DFT results

We ran r²SCAN+rVV10//rev-vdW-DF2 on the reaction HCHO* → CH2* + O* on Rh(111) precovered with 1.9 acac per nm² (1.57 nm² cell, acac: acetylacetonate) (remark: the same calculation in rev-vdW-DF2 missed its lab check on clean surfaces' barriers; any barrier to entering the layer is left out; the slab's lower magnetic state isn't used) and found that its transition-state energy relative to the gas-phase reactant is -0.20 eV.

When CH3CH2I(ads) → CH3CHI(ads) + H(ads) on Mo(110) at a CH2CHCHCH2 precoverage of 1.8 nm⁻² (1.12 nm² cell) is calculated with RPBE//rev-vdW-DF2 (remark: the layer has a lower arrangement that the search missed; any barrier to entering the layer is left out; only an estimate, as no saddle converged; a reactant or product has no intact minimum; further bonds break past the saddle), the transition-state energy relative to the gas-phase reactant is 0.24 eV.

When the reaction CH3CH2I* → CH3CHI* + H* on Ru(0001) precovered with 5.9 CH3 per nm² (1.02 nm² cell) is calculated with RPBE//rev-vdW-DF2 (remark: the barrier may be too high, as the path starts above the reactants' lowest state; any barrier to entering the layer is left out), the transition-state energy relative to the gas-phase reactant is 1.53 eV.

We ran rev-vdW-DF2 on (CH3)2NNH2(ads) → CH3N(CH2)NH2(ads) + H(ads) on Ir(111) at a CH2CHCH2 precoverage of 2.9 nm⁻² (1.03 nm² cell) (remark: this method missed its lab check on clean surfaces' barriers; the layer rearranges into a higher form than its reference, and a lower one may exist; any barrier to entering the layer is left out) and found that its transition-state energy relative to the gas-phase reactant is -0.52 eV.